Calculated properties

1. AuPd3 (space group Cmmm): PET-OMat-S (machine-learned potential) bulk modulus 158 GPa
2. V7Cr (space group I4/mmm): DFT (r2SCAN) bulk modulus 201 GPa
3. CaRhO6Br (space group P312): MACE-MPA-0+D3(BJ) (machine-learned potential) bulk modulus 75 GPa
4. PtNi2CuGa4 (space group P4mm): DFT-PBEsol bulk modulus 158 GPa